Computed values

## slab model of the antipolar orthorhombic Pbca HfO₂ (001) surface (free-standing, 6 cation layers), indexed using lattice parameters 10.0, 5.2 and 5.0 Å, nothing adsorbed, 2 La-for-Hf substitution(s) with 1 O vacancy per 52 Å² cell, dopants at the film center
one-shot HSE06 on r2SCAN+rVV10 orbitals and geometries results
remark: not checked against measurements
dopant solution energy (source: hexagonal La₂O₃, sink: monoclinic HfO₂): 0.575 eV per La